DFT results

GaAl4P2As3 (space group No. 119) was studied in LDA, where its harmonic average of the effective mass of holes over crystal directions equals 0.242 m_e.
Sr2LaFeO6 (space group Fm-3m) was studied in GGA-PBEsol (remark: not the ground state), where its ΔHf equals -2.45 eV per atom.
Within mBEEF, Cd2SnSiAs4 (space group No. 82) is found to have a harmonic average of the effective mass of holes over crystal directions of 0.116 m_e.
Within r²SCAN+SOC, Nb3Mo3PbGe (space group R3) is found to have a N(E) within ~0.4 eV of EF of 0.434 states/eV per atom.